DFT results

r2SCAN+U run on BaCuFeCmO5 [P4mm] finished: E above hull = 0.0 meV/atom, D_calc = 8.12 g/cc, total magnetic moment = 0.00 μB per formula unit, formation energy with SOC = -2.378 eV per atom